* ordered Hf<sub>0.5</sub>Zr<sub>0.5</sub>O<sub>2</sub> (Pc, monoclinic), F–Sc complex (F<sub>O</sub>–Sc<sub>Hf</sub>), polar orthorhombic phase, Hf and Zr in alternate (001) planes, charge -1, spin 1/2, on the O site with 2 Hf and 1 Zr at a mean 2.11 Å, about C1 symmetry, nucleus: Zr with 6 O at 2.08 to 2.27 Å and 1 F at 2.34 Å, with the most spin: PBEsol on HSE06 geometries (remark: not checked against measurements; the sign means little, as η is near 1) ⁹¹Zr quadrupole coupling constant C<sub>Q</sub> -40.6 MHz
* monoclinic ZrO<sub>2</sub>, Cl–H complex (Cl<sub>O</sub>–H<sub>i</sub>), charge -1, spin 1/2, on the O site with 3 Zr at a mean 2.09 Å, about C1 symmetry, nucleus: Zr with 6 O at 2.12 to 2.30 Å and 1 Cl at 2.47 Å, with the most spin: r2SCAN on HSE06 geometries (remark: not checked against measurements) ⁹¹Zr quadrupole coupling constant C<sub>Q</sub> -24.7 MHz